Calculated properties

hydroxylated α-cristobalite SiO$_{2}$(101) with 4.9 single silanols per nm², reaction O-SiH(NMe2)2* + N2O → O-Si(NMe2)2(OH)* + N2 (oxidant's insertion; following O-H* + SiH(NMe2)3 → O-SiH(NMe2)2* + HNMe2; the grafted Si is bonded to one O of the surface), 1.63 nm² cell / RPBE//r2SCAN+rVV10 (remark: not checked against measurements) / adsorption energy before reaction (negative if bound) 0.15 eV / reaction energy (from the separated reactants to the separated products) -3.64 eV / reaction energy (from the separated reactants to the separated products, at the best site found) -3.70 eV / reaction energy (from the separated reactants to the adsorbed products, before desorption) -3.54 eV / desorption energy of the gaseous product -0.09 eV
bare Si(001)-2×1 capped with three atomic layers of Ge, reaction Ge2H6(g) → GeH3* + GeH3* (dissociative adsorption; the two halves go to facing atoms of two dimer rows) at whichever two nearby dimer atoms give the lowest path (bare Ge and bare Ge), 2.36 nm² cell / r2SCAN+rVV10 (remark: not checked against measurements) / adsorption energy before reaction (negative if bound) -0.60 eV / reaction energy (from the separated reactants to the product) -1.45 eV / reaction energy (from the separated reactants to the product, at the best site found) -1.94 eV
hydrogen-terminated Si(001)-2×1 surface with SB steps in the non-rebonded configuration, reaction Si2H6(g) + H* → SiH3* + SiH4(g) (exchange with a surface group; the molecule's Si atom gives one of its own H atoms to the leaving group, and takes the surface's) at a surface Si atom at a step's edge, 4.73 nm² cell / r2SCAN+rVV10 (remark: not checked against measurements) / adsorption energy before reaction (negative if bound) -0.29 eV / reaction energy (from the separated reactants to the separated products) -0.13 eV / reaction energy (from the separated reactants to the adsorbed products, before desorption) -0.33 eV / desorption energy of the gaseous product 0.20 eV